First-principles data

N2O on amorphous SiO2 with 4.1 Si-CH3 groups/nm², undissociated, 0.69 molecules/nm² / ωB97M-V//r²SCAN+rVV10 (remark: not checked against measurements; one small patch, and a learned potential made the glass) / adsorbate binding energy Eb (more negative = stronger binding) -0.33 eV
2,2,6,6-tetramethyl-3,5-heptanedione (enol) adsorbed on Si(100)-(2×1), with one H on each dimer atom, coverage 0.42 per nm², intact / HSE06-D3//r²SCAN+rVV10 (remark: not checked against measurements; at best metastable, as a reacted form is lower in r2SCAN+rVV10) / adsorbate binding energy Eb (more negative = stronger binding) -0.61 eV
PhSH adsorbed on amorphous Al2O3 with 7.2 OH per nm², undissociated, 0.90 molecules/nm² / r²SCAN+rVV10 (remark: not checked against measurements; one small patch, and a learned potential made the glass; the surface is metastable, as it has a lower form) / adsorbate binding energy Eb (more negative = stronger binding) -1.07 eV
XeF2 adsorbate on hydroxylated monoclinic HfO2(-111) with surface densities of 2.3 nm⁻² terminal OH, 2.3 nm⁻² bridging OH and 2.3 nm⁻² H2O, undissociated, 0.76 molecules/nm² / ωB97M-V//r²SCAN+rVV10 (remark: not checked against measurements; at best metastable, as a reacted form is lower in r2SCAN+rVV10) / adsorbate binding energy Eb (more negative = stronger binding) -0.59 eV